amorphous In-Ga-Zn oxide (In:Ga:Zn = 4:1:1), O atom (of a hydroxyl; neighbours Zn at 2.06 Å (which has 4 O), In at 2.28 Å (6 O), In at 2.32 Å (5 O); H at 0.969 Å; 0.97 Å from the defect) at interstitial H (charge -1; as a hydroxyl; nearest metals Zn at 2.4 Å, In at 2.6 Å, In at 2.7 Å, In at 3.0 Å and In at 3.3 Å) / LAK on r2SCAN geometries (remark: such values missed their lab check; a learned potential made the glass; metals trap two of the electrons, and in HSE06 such forms are almost never as stable as charge +1; includes a lasting rearrangement of the glass) / quadrupole coupling C_Q of ¹⁷O -6.09 MHz / field-gradient asymmetry η 0.76
amorphous In-Zn oxide (In:Zn = 1:3), O atom (bonded to 3 In and 1 Zn; to 2 In and 2 Zn without the defect; 3.17 Å from the defect) at an O vacancy (charge +2; the missing O was bonded to 3 In and 1 Zn; nearest metals In at 2.0 Å, Zn at 2.3 Å, In at 2.4 Å, In at 2.7 Å and In at 3.5 Å) / LAK on r2SCAN geometries (remark: such values missed their lab check; a learned potential made the glass; includes a lasting rearrangement of the glass; the sign means little, as η is near 1) / quadrupole coupling C_Q of ¹⁷O -2.85 MHz
amorphous In-Ga oxide (In:Ga = 3:1), O atom (bonded to 2 In and 1 Ga; 3.63 Å from the defect) at an O vacancy holding two H (charge 0; as two H on metals; the missing O was bonded to 3 In and 1 Ga; nearest metals Ga at 2.1 Å, In at 2.2 Å, In at 2.2 Å, In at 2.3 Å and In at 3.6 Å) / LAK on r2SCAN geometries (remark: such values missed their lab check; a learned potential made the glass) / quadrupole coupling C_Q of ¹⁷O 4.06 MHz
amorphous indium gallium zinc oxide with an atomic ratio of In:Ga:Zn = 1:3:2, O atom (bonded to 1 In and 2 Ga; 2.75 Å from the defect) at an O vacancy (charge 0; the missing O was bonded to 2 Ga and 2 Zn; nearest metals Zn at 1.5 Å, Ga at 1.5 Å, Zn at 2.3 Å, Ga at 2.3 Å and Ga at 3.5 Å) / LAK on r2SCAN geometries (remark: such values missed their lab check; a learned potential made the glass) / quadrupole coupling C_Q of ¹⁷O 4.50 MHz
amorphous In-Ga-Zn oxide (In:Ga:Zn = 2:1:2), O atom (bonded to 3 In and 1 Ga; to 2 In and 1 Ga without the defect; 3.21 Å from the defect) at an O vacancy (charge 0; the missing O was bonded to 2 In, 1 Ga and 1 Zn; nearest metals Zn at 1.5 Å, Ga at 1.6 Å, In at 2.7 Å, In at 2.7 Å and Zn at 3.2 Å) / LAK on r2SCAN geometries (remark: such values missed their lab check; a learned potential made the glass) / quadrupole coupling C_Q of ¹⁷O 2.92 MHz
amorphous In-Ga-Zn oxide (In:Ga:Zn = 1:4:1), O atom (bonded to 1 In and 3 Ga; 2.94 Å from the defect) at an O vacancy holding one H (charge -1; as H on metal; the missing O was bonded to 1 In and 2 Ga; nearest metals In at 1.8 Å, Ga at 1.8 Å, Ga at 2.4 Å, Ga at 3.2 Å and Ga at 3.3 Å) / DFT (r2SCAN) (remark: such values missed their lab check; a learned potential made the glass; metals trap two of the electrons, and in HSE06 such forms are almost never as stable as charge +1) / quadrupole coupling C_Q of ¹⁷O 3.90 MHz / field-gradient asymmetry η 0.36
InGaZnO₄ in the amorphous phase, O atom (bonded to 1 In, 1 Ga and 2 Zn; 3.10 Å from the defect) at an O vacancy holding one H (charge -1; as H on metal; the missing O was bonded to 2 In, 1 Ga and 1 Zn; nearest metals In at 1.8 Å, Zn at 1.9 Å, Ga at 2.3 Å, In at 2.6 Å and Zn at 3.0 Å) / LAK on r2SCAN geometries (remark: such values missed their lab check; a learned potential made the glass; it may ionize in a larger cell; metals trap two of the electrons, and in HSE06 such forms are almost never as stable as charge +1; the sign means little, as η is near 1) / quadrupole coupling C_Q of ¹⁷O -2.08 MHz
amorphous indium gallium zinc oxide with an atomic ratio of In:Ga:Zn = 2:3:1, O atom (bonded to 3 Ga; 2.36 Å from the defect) at an O vacancy holding one H (charge -1; as H on metal; the missing O was bonded to 1 In, 2 Ga and 1 Zn; nearest metals Zn at 1.6 Å, Ga at 2.0 Å, Ga at 2.1 Å, In at 2.5 Å and Ga at 2.9 Å) / HSE06 on r2SCAN geometries (remark: such values missed their lab check; a learned potential made the glass; it may ionize in a larger cell; metals trap two of the electrons, and in HSE06 such forms are almost never as stable as charge +1) / quadrupole coupling C_Q of ¹⁷O 4.70 MHz